Simulation summary

compound  system  theory  remark  mean ICOHP per F–Zr bond, added F with 1 Zr neighbours [eV]  mean ICOBI per F–Zr bond, added F with 1 Zr neighbors
m-ZrO₂(-111), initially bare, θ(HF) = 1.5 nm⁻²  1.33 nm² cell  r2SCAN+rVV10  from a provisional projection  -4.55  0.53